Computed values

At the HSE06-D3(BJ)//r2SCAN+rVV10 level, the reaction O-Mo(NtBu)2(NMe2)* + H → O-Mo(NtBu)2(NMeCH2)* + H2 (hydrogen abstraction by a radical; following O-H* + Mo(NtBu)2(NMe2)2 → O-Mo(NtBu)2(NMe2)* + HNMe2; the grafted Mo is bonded to one O of the surface) on low-cristobalite SiO₂(101) with 4.9 single silanol groups per square nanometre (1.63 nm² surface cell) (remark: not checked against measurements; no saddle was found) shows a max(E_j − E_i) over all states i and later states j of the reaction path, including the desorbed state of 0.07 eV.

According to HSE06-D3(BJ)//r2SCAN+rVV10 with a ωB97M-V cluster correction, the etch step (*Ge)SiF3 + F(g) → *Ge• + SiF4(g) (F• breaking the last Si-Ge back bond, from the Si side; once the site has reacted with 2 F2; Ge in place of two of the site's Si neighbours) on Si(100)-(2×1), with one F on each dimer atom (1.18 nm² cell) (remark: r2SCAN+rVV10 missed its lab check on barriers; no saddle was found; other bonds change too; semilocal DFT tends to lower or remove radicals' barriers) has a largest cumulative energy rise from any state to a later one on the reaction and desorption pathway of 0.45 eV.

At the r2SCAN+rVV10 level, the reaction O-H* + GaEt3 → O-GaEt2* + C2H6 (first ligand exchange) on hydroxylated monoclinic HfO2(-111), with 2.3 terminal OH and 2.3 bridging OH per nm² (1.31 nm² cell) (remark: this method missed its lab check on barriers; a higher saddle may lie on the way; includes a rearrangement after desorption; other bonds change too) shows a max(E_j − E_i) over all states i and later states j of the reaction path, including the desorbed state of 0.78 eV.